| Formula | Case | Functional | Remark | Energy change on moving the solute from a substitutional site in bulk Mo to the segregation site [eV] |
|---|---|---|---|---|
| lead solute at the Σ5 (310)[001] coincidence-site-lattice symmetric tilt boundary in bcc molybdenum | most compressed Mo substitutional site, solute coverage 1/0.78 nm⁻² | r2SCAN | this method missed its lab check | 0.00 |